Calculated properties

Σ = 5 (310) symmetric tilt boundary about [001] in fcc copper decorated with substitutional titanium, coverage of 1 Ti per 0.20 nm² of grain boundary, strained in tension perpendicular to the boundary at 0 K without Poisson contraction, 40-site bicrystal supercell with a smallest lateral dimension of 3.6 Å and boundaries separated by 12 Å by DFT-PBEsol (remark: not checked against measurements; usually a few % past an instability) → theoretical tensile strength (peak normal stress) 22.7 GPa